Simulation summary

Ti7La24SbO48 (Cm) by HSE06 -> formation energy -3.40 eV/atom
Y4N3 (R-3m), spin-restricted by r2SCAN+D4 -> formation energy -1.70 eV/atom